DFT results

crystal & case & method & remark & ⁷⁵As isotropic hfcc [MHz] & ⁷⁵As dipolar hyperfine coupling A$_{dip}$ (A∥ = A$_{iso}$ + 2A_dip) [MHz] \\
\hline
zinc-blende gallium(III) arsenide & Sn-for-As substitution ($\mathrm{Sn_{As}}$), charge 0, spin 1/2, about C1 symmetry, nucleus: As with 4 Ga at 2.44 to 2.46 Å, 4.06 Å from the atom with the most spin & HSE06 & probably depends on the cell's size; sensitive to the k-mesh; the isotropic part lacks core polarization; in a test radical the isotropic part was over 25% off the all-electron value & 10.7 & 19.1 \\